First-principles data

formula & space group & case & method & remark & result \\
\hline
Mn2In3 & P4/m & - & PET-OMat-S (machine-learned potential) & not the ground state & atomic volume 19.5 Å³ per atom \\
K2H2AlOF5 & Cmcm & Ga substituting for Al, 1 in 4 & DFT-HSE06 & - & calculated largest gap near E$_{F}$ 7.816 eV; calculated energy separation between the highest filled and lowest empty states 7.816 eV \\
La3NPSb & P21/m & Y substituting for La (16-fold site), 1 in 12 & rev-vdW-DF2 & - & calculated energy separation between the highest filled and lowest empty states 0.000 eV \\
monoclinic Ba$_{2}$SrB$_{2}$O$_{6}$ & No. 12 & Sr$_{Ba}^{0}$ defect, calculated in a cell of 33 atoms & DFT-HSE06 & - & calculated largest gap near E$_{F}$ 5.252 eV; calculated energy separation between the highest filled and lowest empty states 5.252 eV \\
trigonal Hf$_{4}$Sb$_{2}$AsP(11$\bar{2}$0) slab & No. 164 & film thickness 9.5 Å & DFT-r2SCAN & - & mean density of states in a window of roughly ±0.2 eV centred on E$_{F}$ 0.362 states/eV per atom \\
orthorhombic Cs$_{2}$CuAgO$_{2}$ & No. 69 & - & RS-DDH & - & calculated band gap E$_{g}$ 3.45 eV \\
stannite Cu2CdSiTe4 & I-42m & As substituting for Cd, 1 in 4 & PBEsol+D3(BJ) & doubtful: it includes the strain energy of another functional's geometry & ΔE$_{sub}$ 1.88 eV \\
orthorhombic Mg$_{14}$YSn & No. 38 & - & DFT-PBEsol & - & mean density of states in a window of roughly ±0.4 eV centred on E$_{F}$ 0.452 states/eV per atom \\
monoclinic Rh$_{2}$Co$_{8}$Pt & No. 12 & - & DFT-HSE06 & doubtful: it includes the strain energy of another functional's geometry & E$_{form}$ -0.24 eV per atom \\
hexagonal AlTiSiN & No. 186 & - & DFT-HSE06 & - & calculated band gap E$_{g}$ 0.00 eV \\
rhombohedral CaZnAsH & No. 166 & Ca$_{i}^{0}$ defect, calculated in a cell of 56 atoms & TM & - & maximum local spin moment 0.001 μ_B \\
SrAu2SiSe4 & I222 & (100) surface, 16.4 Å film & HISS & - & EA 3.70 eV \\
orthorhombic Ta$_{2}$Si(100) slab & No. 62 & film thickness 6.7 Å & DFT-r2SCAN & - & mean density of states in a window of roughly ±0.2 eV centred on E$_{F}$ 0.682 states/eV per atom \\
Ti2ZnGe3 & Amm2 & (010) surface, 7.3 Å film & DFT (LDA) & doubtful: the cells may differ in a second way, such as a distortion that only some of them made, so their differences needn't come from the stated change & electron work function 4.14 eV \\
TiPd$_{2}$Sn & - & (100) thin film, thickness ≈ 8 Å, indexed as {110} in the underlying tetragonal cell, Pt substituted for the outermost Pd & PBEsol+DMFT & - & maximum PM-phase persistent d-shell moment 0.383 μ_B; largest unscreened (instantaneous) d-shell local moment 1.622 μ_B; m*/m$_{band}$ 1.230 \\
orthorhombic MoSi$_{2}$(001) slab & No. 62 & film thickness 16.7 Å & DFT-HSE06 & doubtful: it includes the strain energy of another functional's geometry & surface energy σ 2.92 J/m2 \\